Simulation summary

HfS₅SeZr₂ [P3m1], As atom occupying a Se lattice site, 1 out of 4 by MACE-MPA-0+D3(BJ) (machine-learned potential) => ΔE_sub 1.9 eV